compound  method  remark  ΔHTS (298 K, singlet, step 1 of 2, vs. separated reactants) [kJ mol⁻¹]
gas-phase ligand exchange Ni(CH2CHCH2)Cp + Al(CH3)3 → Ni(CH3)Cp + Al(CH2CHCH2)(CH3)2  ωB97M-V//ωB97X-D3(BJ)  not checked against measurements; spin-contaminated  39.4